Simulation summary

crystal, case, functional, remark, "removal energy (at the easiest site found, with any ligands taken from the surface) [eV]"
TiN(100) + 11.2 F/nm² (adsorbed on the bare surface), "removal of one surface atom as TiF(g), in-plane supercell area: 0.71 nm2", rev-vdW-DF2//r²SCAN+rVV10, not checked against measurements; an upper bound; the slab may be too thin, 7.75
(111)-oriented bixbyite Y2O3 with 4.6 oxygen atoms per nm² of its clean surface exchanged for chlorine at 2 Cl per O, "removal of one surface atom as YCl3(g), in-plane supercell area: 1.94 nm2", HSE06//r²SCAN+rVV10, "not checked against measurements; a rebuilt layer, which a real surface needn't reach; an upper bound", 3.03
"Si(100)-p(2×2) + 3.4 Cl/nm², adsorbed on the bare buckled-dimer surface", "removal of one surface atom as SiCl2(g), in-plane supercell area: 1.18 nm2", HSE06//r²SCAN+rVV10, not checked against measurements; an upper bound, 5.10
clean Al(100) surface after uptake of 18.9 O atoms/nm², "removal of one surface atom as Al(g), in-plane supercell area: 1.27 nm2", RPBE//r²SCAN+rVV10, "not checked against measurements; a rebuilt layer, which a real surface needn't reach; an upper bound", 3.55
F-containing a-SiO2 with 5.5 HF/nm² adsorbed (rearranged structure), "removal of one surface atom as H2O(g), in-plane supercell area: 1.45 nm2", r²SCAN+rVV10, "not checked against measurements; a rebuilt layer, which a real surface needn't reach; an upper bound; one patch of a glass that a learned potential made", 0.69
clean Cu(110) surface after uptake of 5.6 Br atoms/nm², "removal of one surface atom as Cu(g), in-plane supercell area: 0.72 nm2", rev-vdW-DF2//r²SCAN+rVV10, not checked against measurements; an upper bound, 4.01
"originally adsorbate-free Ge(100) with buckled dimer rows in p(2×2) order, with 6.3 HCl nm⁻² added by adsorption", "removal of one surface atom as GeHCl2(g), in-plane supercell area: 1.28 nm2", HSE06//r²SCAN+rVV10, "not checked against measurements; a rebuilt layer, which a real surface needn't reach; an upper bound", 2.13
"initially bare Si0.5Ge0.5(100), with buckled dimers (p(2×2)), after adsorbing 4.9 Br per nm²", "removal of one surface atom as SiBr(g), in-plane supercell area: 1.23 nm2", HSE06//r²SCAN+rVV10, not checked against measurements; an upper bound; its electronic state is in doubt; one random arrangement of the alloy, 4.57
hydroxylated α-Al2O3(0001) (15.3 μ-OH nm⁻²) after Br-for-OH substitution at 5.1 nm⁻², "removal of one surface atom as AlBr3(g), in-plane supercell area: 1.37 nm2", RPBE//r²SCAN+rVV10, "not checked against measurements; a rebuilt layer, which a real surface needn't reach; an upper bound", 1.52
clean Ir(111) surface after uptake of 3.9 F atoms/nm², "removal of one surface atom as IrF(g), in-plane supercell area: 0.76 nm2", RPBE//r²SCAN+rVV10, not checked against measurements; an upper bound, 6.71
clean W(110) surface after uptake of 4.7 O atoms/nm², "removal of one surface atom as W(g), in-plane supercell area: 0.85 nm2", r²SCAN+rVV10, not checked against measurements; an upper bound, 9.59
hydroxylated bixbyite In2O3(111) (3.4 bridging OH/nm²) after adsorption of 3.4 HCl/nm², "removal of one surface atom as H2O(g), in-plane supercell area: 1.78 nm2", r²SCAN+rVV10, "not checked against measurements; a rebuilt layer, which a real surface needn't reach; an upper bound", 0.90